First-principles data

When lanthanum yttrium nickel silicide (LaYNi4Si4) in Cmmm is calculated with hybrid DFT (HSE06), the formation energy is -0.84 eV/atom.